DFT results

InCaSrN [Cmcm], (001) face, t_film = 7.4 Å by DFT-r2SCAN -> DOS near E_F (about ±0.2 eV) 0.443 states/eV per atom
AlIrO4 [Cmmm] by DFT-r2SCAN -> volume 9.8 Å3/atom
ZnCuIr2 [P4mm] by DFT-PBEsol -> lowest optical-branch frequency at the BZ center (negative for an imaginary mode) 111.1 1/cm
NiFe2W [I-4m2] by r²SCAN+rVV10 (remark: doubtful: it includes the strain energy of another functional's geometry) -> E_form 0.14 eV per atom
ThCl4 [I41/a], (101) surface, 11.5 Å film by r²SCAN+SOC -> calculated minimum vertical band gap 4.217 eV
Hf3ScN2 [P-3m1], neutral oxygen interstitial, 36 atoms per supercell by vdW-DF2 -> DOS near E_F (about ±0.4 eV) 0.651 states/eV per atom
Al8C3N4 [R-3m] by DFT-r2SCAN -> DOS near E_F (about ±0.4 eV) 0.080 states/eV per atom
SrIrRh2Ga4 [R-3m] by DFT-PBEsol -> DOS near E_F (about ±0.4 eV) 0.391 states/eV per atom
Zn8S3Se2Te3 [Pm], arsenic on the sulfur site (site 2 of 3), 1/6 substitution by DFT-HSE06 -> calculated largest spacing between adjacent energy levels near the Fermi level 1.598 eV, calculated E_LUMO − E_HOMO 0.000 eV
Sc2Pd8Te [P4/mmm], neutral H interstitial, 33-atom cell, from the pure elements by DFT-r2SCAN -> formation energy E_f 0.14 eV
VCu3O6 [Cmc21], (110) surface, 13.2 Å film by DFT-PBEsol (remark: doubtful: two programs disagree under PBEsol) -> net magnetic moment μ 0.18 Bohr magnetons per atom
CoW4MoTa6 [Imm2] by EAM (force field) -> compression modulus 212 GPa
Y3AsS2 [P-3m1] by DFT-HSE06 -> calculated bandgap energy 0.00 eV
InScS2 [P63/mmc], (11-20) face, t_film = 9.2 Å by DFT-HSE06 -> calculated bandgap energy 1.79 eV
rocksalt indium phosphide [Fm-3m], gold on the indium site, 1/27 substitution by DFT-r2SCAN -> unit cell dimension a 5.484 Å, mean dopant–neighbour distance over the 6 closest atoms 2.589 Å, change in average atomic volume -0.657 %
PdNi3 [R-3m], (11-20) surface, 7.7 Å film by DFT-PBEsol -> net magnetic moment μ 0.61 Bohr magnetons per atom
SnAl2Te [I-42d] by DFT-PBEsol -> volume 30.0 Å3/atom
Al3GaN3Sb [P3m1], two-dimensional (2D) nanosheet, 2 ML by HISS+SOC (remark: doubtful) -> DOS near E_F (about ±0.2 eV) 0.097 states/eV per atom
Sn2InPd3 [Cmcm], (100) face, t_film = 12.2 Å by r²SCAN+SOC (remark: doubtful: it includes the strain energy of another functional's geometry) -> surface energy γ 1.08 J/m2
HfSe [I41md], iodine on the selenium site, 1/18 substitution by DFT-HSE06 -> calculated E_LUMO − E_HOMO 0.000 eV
Y2C3N6 [C2/m], arsenic on the nitrogen site (site 2 of 3), As doping level: 8.33% by DFT (LDA) -> calculated largest spacing between adjacent energy levels near the Fermi level 1.838 eV, calculated E_LUMO − E_HOMO 1.838 eV
GaLa2Te [Cmcm], (001) face, t_film = 13.1 Å by DFT-HSE06 (remark: doubtful: it includes the strain energy of another functional's geometry) -> surface energy γ 0.87 J/m2
Ti2As [Pnma], (001) face, t_film = 16.3 Å by r²SCAN+SOC (remark: doubtful: it includes the strain energy of another functional's geometry) -> surface energy γ 1.85 J/m2
Mo5Ta7W4 [P-43m] by DFT-r2SCAN -> DOS near E_F (about ±0.4 eV) 0.635 states/eV per atom, WMo3–WTa3 mixing energy (Fm-3m endmembers as reference) -121.9 meV per atom
TlKTe2 [I4/mcm] by optB86b-vdW -> calculated E_LUMO − E_HOMO 0.085 eV
Pd4YSb2 [P42/mnm], neutral yttrium on the antimony site, 28 atoms per supercell by r²SCAN-L -> DOS near E_F (about ±0.4 eV) 0.471 states/eV per atom
lithium hexafluoroplumbate [R3], manganese on the lithium site (site 1 of 2), 1/8 substitution by DFT-HSE06 (remark: doubtful: the moment doesn't fit the electron count, so bands are partly filled on this k-mesh) -> calculated largest spacing between adjacent energy levels near the Fermi level 4.086 eV, calculated E_LUMO − E_HOMO 0.000 eV, cell spin magnetic moment 4.25 μB, maximum site-projected spin moment 4.115 μB
Mg2In3 [R-3m], neutral In vacancy (next to 9 In and 3 Mg), 35-atom cell, In-rich by TM (remark: doubtful: it includes the strain energy of another functional's geometry) -> formation energy E_f 0.83 eV
Mo4SSe5Te2 [P1], neutral sulfur on the molybdenum site (site 1 of 4), relative to the pure elements, supercell of 24 atoms by r²SCAN+rVV10 -> formation energy E_f 4.86 eV
Au2CaSr2 [P4/mbm] by DFT (LDA) -> DOS near E_F (about ±0.4 eV) 0.576 states/eV per atom
SnCd2Pb2Se5 [R-3m], (100) face, t_film = 10.7 Å by LAK -> electron affinity (EA) 3.99 eV
GaIn2PSb2 [I-4m2], (100) face, t_film = 6.6 Å by DFT-r2SCAN -> mean nearest-neighbour distance 2.624 Å, vertical distance between the film's topmost and bottommost nuclei 5.091 Å, minimum interatomic distance 2.551 Å